W6Os7 [R-3m]; PET-OMat-S (machine-learned potential); E_form 0.20 eV atom⁻¹
WRh [Amm2], using the CrRh cell parameters; GGA-PBEsol; mean nearest-neighbour distance 2.534 Å; average distance from the W site to its first coordination shell 2.596 Å
Pb2HgZn2Te5 [R3m], on the lattice of Cd2HgZn2Te5; r²SCAN; mean nearest-neighbour distance 2.731 Å; ⟨d_NN⟩ (Pb site, 4-fold coordination) 2.991 Å
SnPt2Se6 [C2/m], +1% strain applied along the [010] axis; r2SCAN+D3(BJ); electron band mass 0.42 mₑ